First-principles data

KTlS(100) (P2_1/m, #11), 16.7 Å thick film
functional: vdW-DF3-opt1
electron affinity: 2.13 eV

ordered Si0.5Ge0.5(100) (C2, #5), H-terminated 7.9 Å slab
functional: DFT-PBEsol
electron affinity: 3.40 eV

Rb3NiO2, (100) surface slab, slab thickness of about 9 Å
functional: hybrid DFT (HSE06)
remark: doubtful
electron affinity: 1.23 eV

ordered Ga0.2Al0.8As(100) (I-4m2, #119), 6.0 Å thick film
functional: DFT (r2SCAN)
electron affinity: 4.93 eV

Mg2Cd2HgS5 (Cm), (010) surface, 6.1 Å film
functional: DFT (r2SCAN)
electron affinity: 3.73 eV

ordered Hf0.5Ti0.5S2 (C2/m, #12), freestanding sheet, layer count 1
functional: rVV10
electron affinity: 5.77 eV

CsNa2F3 (Immm), (010) surface, 4.6 Å film
functional: WC
electron affinity: 1.04 eV

CaBe2N2(100) (I4/mcm, #140), 5.5 Å thick film
functional: r²SCAN+D4
electron affinity: 2.65 eV